Calculated properties

## Si(001) with an overlayer of HfSiO4, O vacancy (charge +2; 2.8 Å into the amorphous HfSiO4 from the interface; nearest its centre are O at 1.9 Å, Hf at 2.2 Å and O at 2.7 Å) in a stack
PBEsol on HSE06 geometries results
remark: atoms' shifts narrowly missed their lab check; one small model of the interface
defect-induced initial-state Si 2p core-level shift for one atom 3.6 Å from the defect center: 0.73 eV
defect-induced initial-state Si 2p core-level shift for one atom 3.8 Å from the defect center: 0.81 eV
defect-induced initial-state O 1s binding-energy shift for one atom 3.9 Å from the defect center (3rd highest value among 3 site types at that distance): 0.17 eV
change in O 1s binding energy on introducing the defect (initial-state model, single-atom value, 2nd highest among 3 kinds of site 3.9 Å from the defect centre): 0.98 eV
defect-induced O 1s core-level binding energy shift (initial-state approximation, single atom at 3.9 Å from the defect centre, highest-valued of 3 groups there): 1.43 eV
defect-induced initial-state Hf 4f core-level shift for one atom 4.3 Å from the defect center: 0.93 eV

## 4H-SiC(1-100)/SiO2 interface structure, Si dangling bond (backed by three C) (charge +1; 0.6 Å into the 4H-SiC from the interface; nearest its centre are Si at 0.0 Å, C at 1.8 Å and C at 1.8 Å) in a stack
PBEsol on HSE06 geometries results
remark: atoms' shifts narrowly missed their lab check; one small model of the interface
defect-induced initial-state Si 2p core-level shift for one atom 0.0 Å from the defect center: 1.77 eV
average initial-state C 1s BE shift due to the defect for 3 atoms 1.8 Å from its center: 1.06 eV
average initial-state Si 2p BE shift due to the defect for 2 atoms 2.8 Å from its center: 0.74 eV
defect-induced initial-state Si 2p core-level shift for one atom 2.9 Å from the defect center: 0.61 eV
defect-induced initial-state Si 2p core-level shift for one atom 3.0 Å from the defect center: 0.69 eV
average initial-state Si 2p BE shift due to the defect for 4 atoms 3.1 Å from its center: 0.58 eV

## SiO2/Si(001) stack (structure 2), interstitial H (charge 0; spin moment 1 μB; 0.1 Å into the Si from the interface; nearest its centre are H at 0.0 Å, Si at 1.5 Å and Si at 2.3 Å) in a stack
PBEsol on HSE06 geometries results
remark: atoms' shifts narrowly missed their lab check; one small model of the interface
initial-state contribution to the defect-induced Si 2p binding-energy shift ΔEB of an individual atom 3.8 Å from the defect center (algebraically higher of 2 distinct shifts at that distance): 0.12 eV
defect-induced initial-state O 1s core-level shift for one atom 3.8 Å from the defect center: -0.04 eV
defect-induced initial-state Si 2p core-level shift for one atom 3.9 Å from the defect center: -0.08 eV

## amorphous SiO2 on amorphous InGaZnO4, O vacancy with added H and F (charge +2; 0.3 Å into the amorphous InGaZnO4 from the interface; nearest its centre are F at 1.0 Å, Si at 1.4 Å and O at 1.6 Å) in a stack
PBEsol on HSE06 geometries results
remark: atoms' shifts narrowly missed their lab check; one small model of the interface; includes a wider rearrangement of the stack
defect-induced initial-state Si 2p core-level shift for one atom 3.8 Å from the defect center: 0.52 eV
defect-induced initial-state O 1s core-level shift for one atom 3.8 Å from the defect center: 0.71 eV
defect-induced initial-state O 1s core-level shift for one atom 4.1 Å from the defect center: 0.42 eV
defect-induced initial-state O 1s core-level shift for one atom 4.5 Å from the defect center: 0.59 eV
defect-induced initial-state In 3d core-level shift for one atom 4.6 Å from the defect center: 0.51 eV